We ran DFT-PBEsol on Ru at the coincidence interface of Rh(111) with N-terminated TiN(111) (one solute atom per 1.00 nm², matched at 16:13 surface cells, rotated by 13.9°, TiN strained by -0.4% and -0.4%) (remark: the same calculation in r2SCAN missed its lab check; an idealized interface, with no sites tried inside the TiN) and found that its free-surface minus interface segregation energy per solute atom (Rice-Wang, negative = embrittling), with the solute on the Rh fracture surface is 0.02 eV. When the gas-phase ion-pair formation e⁻ + Cr(CO)4(NCMe) → Cr(CO)4⁻ + MeCN⁺ + e⁻ (NCMe: acetonitrile) is calculated with PBE0-D3(BJ)//ωB97X-D3(BJ) (remark: not checked against measurements), the thermochemical threshold E_th(0 K) is 11.42 eV. When the reaction SiH2Cl2* → SiHCl2* + H* on Si-terminated TaSi2(10-12) precovered with 17.7 Ta per nm² (1.53 nm² cell) is calculated with rev-vdW-DF2 (remark: this method missed its lab check on clean surfaces' barriers; the layer has a lower arrangement that the search missed; the barrier may be far too high, as the path may not begin at the reactant's lowest pose; the saddle is mainly another motion than the bond's breaking; further bonds break past the saddle), the E_TS − E(gas-phase reactant) is -0.85 eV. When near-interfacial nitrogen vacancy in the SiO₂/GaN(11̄00) system (0.5 Å into the GaN from interface 1, at a site bonded to 3 Ga + 1 Si) is calculated with DFT (r2SCAN) (remark: one site in one model; includes a wider rearrangement of the stack; the carrier is trapped on other atoms nearby; the same calculation in HSE06 missed its lab check), the effective Hubbard correlation energy U of the defect at charge +1 is 1.44 eV, the effective Hubbard correlation energy U of the defect at charge 0 is 0.14 eV and the effective Hubbard correlation energy U of the defect at charge -1 is 1.09 eV. We ran DFT (r2SCAN) on an In atom (bonded to 5 O; 3.58 Å from the defect) at an O vacancy with one H 3.3 Å away (charge -1; as H on metal; the missing O was bonded to 2 Ga and 1 Zn; the metals nearest to the vacant site are Ga at 1.6 Å, In at 2.0 Å, Ga at 2.2 Å, Zn at 3.3 Å and In at 3.7 Å) in In-Ga-Zn oxide (amorphous, 10:1:1 metal atomic ratio) (remark: such values missed their lab check, which had only other elements; a learned potential made the glass; it may ionize in a larger cell; metals trap two of the electrons, and in HSE06 such forms are almost never as stable as charge +1; includes a lasting rearrangement of the glass) and found that its ¹¹⁵In NQCC (C_Q) is 90 MHz and its EFG asymmetry parameter η is 0.87. When an F atom (bonded to As of the surface) of reacted XeF2 (split into Xe (with no bond to the surface), F (on Ga) and F (on As)) on bare GaAs(110) surface (coverage 0.74 per nm²) is calculated with HSE06 ΔSCF on r2SCAN+rVV10 geometries (remark: not checked against measurements; other products may be lower), the F 1s binding energy shift relative to F bonded to Xe in gas-phase XeF₂ is -1.93 eV. When the B recoil in BN in F4̄3m, cubic (bonded to 4 N, 184-atom cell at 0 K, kicked along [0.27 -0.77 1], 48° from pointing at a bonded neighbour, on a line that passes 0.6 Å from the B atom 2.5 Å ahead, one trajectory after a recoil of 117 eV) is calculated with HSE06 on r2SCAN geometries (remark: not checked against measurements), the trajectory's peak potential energy above that of the defect-free crystal is 84.16 eV. We ran binary-encounter-Bethe (BEB) theory on G0W0 levels//ωB97X-D3(BJ) on gaseous MoCl5(AsH3) (name: (arsine)pentachloromolybdenum) (remark: not checked against measurements) and found that its total electron-impact ionization cross section at 10 eV is 0.0533 Å², its total electron-impact ionization cross section at 12 eV is 1.01 Å², its total electron-impact ionization cross section at 15 eV is 4.76 Å², its total electron-impact ionization cross section at 20 eV is 11.9 Å², its total electron-impact ionization cross section at 30 eV is 20.8 Å² and its total electron-impact ionization cross section at 50 eV is 27.2 Å².